Computed values

## MgZrF6 [Fm-3m], Lu substituting for Zr, 1 in 4
r2SCAN results
lattice parameter a: 8.018 Å
average distance from the impurity site to the 6 nearest atoms: 2.081 Å
per-atom volume change ΔV/V0: 1.425 %